1. zinc-blende gallium arsenide (space group F4̄3m, #216), C in an interstitial position, in its lowest form at each charge: HSE (remark: the spin is unsure) formation energy relative to the unstrained crystal at -1.5% hydrostatic volume strain, defect charge 0 97 meV, formation energy relative to the unstrained crystal at +1.5% hydrostatic volume strain, defect charge 0 -94 meV, change in defect formation energy at -2% biaxial strain in the (001) plane, most favorable orientation, charge state 0 -86 meV, change in defect formation energy at +2% biaxial strain in the (001) plane, most favorable orientation, charge state 0 -253 meV, change in defect formation energy at -1% strain under uniaxial stress along [110] for charge state 0, most favorable orientation -59 meV, change in defect formation energy at +1% strain under uniaxial stress along [110] for charge state 0, most favorable orientation -64 meV
2. CuAu-type InGaAs₂, Pd-on-Ga substitution, an ordered alloy, in its lowest form at each charge: HSE (remark: the spin is unsure; not checked against measurements) shift of the defect formation energy on -1.5% hydrostatic volume change, q = -1, Fermi level pinned at the valence band maximum -20 meV, shift of the defect formation energy on +1.5% hydrostatic volume change, q = -1, Fermi level pinned at the valence band maximum 18 meV, change in defect formation energy at -2% biaxial strain in the (001) plane for charge state -1, with the Fermi level at the VBM 170 meV, change in defect formation energy at +2% biaxial strain in the (001) plane for charge state -1, with the Fermi level at the VBM -191 meV, change in defect formation energy at -1% strain under uniaxial stress along [100] of the tetragonal cell for charge state -1, most favorable orientation, Fermi level at the VBM 1 meV, change in defect formation energy at +1% strain under uniaxial stress along [100] of the tetragonal cell for charge state -1, most favorable orientation, Fermi level at the VBM -75 meV